Simulation summary

Task: estimate the PBEsol on HSE06 geometries result for interstitial Ca in diamond cubic Si in Fd-3m (charge +1, spin 1/2, about C3v symmetry, nucleus: Si with 4 Si at 2.35 to 2.36 Å, 4.56 Å from the atom with the most spin, mean of 3 alike) (remark: probably depends on the cell's size; the isotropic part lacks core polarization).
Answer: Fermi-contact hyperfine coupling a for silicon-29 -33.1 MHz and axial component b of the ²⁹Si hyperfine tensor (A∥ = a + 2b) 0.12 MHz

Task: estimate the HSE06 result for the vacancy–carbon complex (V_O–C_N) in sinoite (disilicon dinitride oxide) (charge +2, spin 1/2, about C1 symmetry, nucleus: Si with 1 O at 1.62 Å and 3 N at 1.71 to 1.74 Å, 4.46 Å from the atom with the most spin) (remark: the isotropic part lacks core polarization).
Answer: Fermi-contact hyperfine coupling a for silicon-29 -5.49 MHz and axial component b of the ²⁹Si hyperfine tensor (A∥ = a + 2b) -0.77 MHz

Q: What does HSE06 give for chromium incorporated on the silicon sublattice in beta-silicon nitride (charge +1, spin 1/2, about Cs symmetry, nucleus: Si with 4 N at 1.72 to 1.76 Å, 3.11 Å from the atom with the most spin, mean of 2 alike) (remark: the isotropic part lacks core polarization)?
A: The Fermi-contact hyperfine coupling a for silicon-29 is -3.09 MHz and the axial component b of the ²⁹Si hyperfine tensor (A∥ = a + 2b) is -0.64 MHz.

Q: What does HSE06 give for a silicon–carbon divacancy (V_Si–V_C) in 4H-silicon carbide (4H polytype, charge -1, spin 1/2, on the quasi-cubic site of C and the quasi-cubic site of Si, about Cs symmetry, nucleus: Si with 4 C at 1.82 to 1.90 Å, 1.82 Å from the atom with the most spin, mean of 2 alike) (remark: the isotropic part lacks core polarization)?
A: The Fermi-contact hyperfine coupling a for silicon-29 is 31.3 MHz and the axial component b of the ²⁹Si hyperfine tensor (A∥ = a + 2b) is 0.77 MHz.

Task: estimate the PBEsol on HSE06 geometries result for the hydrogen–phosphorus complex (Hᵢ–P_Si) in low quartz (silica) (charge -1, spin 1/2, about C1 symmetry, nucleus: Si with 4 O at 1.59 to 1.63 Å, 2.96 Å from the atom with the most spin) (remark: this charge is never the stable one; the isotropic part lacks core polarization).
Answer: Fermi-contact hyperfine coupling a for silicon-29 5.89 MHz and axial component b of the ²⁹Si hyperfine tensor (A∥ = a + 2b) -0.54 MHz